Calculated properties

Compound, Space group, Functional, Remark, Harmonic average of the effective mass of holes over crystal directions [m₀]
Ca2LaNbO6, Fm-3m, optB88-vdW, doubtful, 0.758